[vdW-DF2] W(NtBu)2(NMe2)2 adsorbed on bare Ru(0001), coverage 0.63 per nm², reacted: split into WC10H24N3 (on Ru) and C2H6N (on Ru), 1 W-N bond opened (remark: the same calculation in r2SCAN+rVV10 missed its lab check; other products may be lower): adsorption energy of the reacted state relative to the gas-phase molecule (negative if exothermic) = -1.64 eV
[HSE06-D3//r²SCAN+rVV10] atomic F adsorbed on GaAs(110), with one OH on each top Ga and one H on each top As, coverage 0.74 per nm², reacted: HF (with H from the surface, unbound) (remark: not checked against measurements; the surface is metastable, as it has a lower form; other products may be lower): adsorption energy of the reacted state relative to the gas-phase molecule (negative if exothermic) = -3.49 eV